DFT results

Within HSE06, vanadium (V, which isn't a vacancy) on Hf's site in monoclinic HfO2 (P21/c) (charge 0, spin 1/2, about C1 symmetry, nucleus: O with 3 Hf at 2.14 to 2.25 Å and 1 V at 2.18 Å, 2.18 Å from the atom with the most spin) is found to have an isotropic hyperfine interaction with the oxygen-17 nucleus of 2.59 MHz, a uniaxial hyperfine constant b of the oxygen-17 nucleus (A∥ = a + 2b) of -2.56 MHz, a ¹⁷O quadrupole coupling constant of -1.89 MHz, a quadrupolar asymmetry parameter η_Q of 0.23, a spin-up minus spin-down electron count in the atom's Voronoi cell of 0.003 electrons and a net p-electron spin within the atom's projector augmented-wave sphere of -0.004 electrons.